Simulation summary

Within G₀W₀@HSE06, Na₁₅Sn₄ReO₁₈F₂ [P2] (start: HSE06) is found to have a least direct gap by G0W0 from HSE06 of 3.35 eV and an excess of the least direct gap over the band gap by G0W0 from HSE06 of 0.01 eV.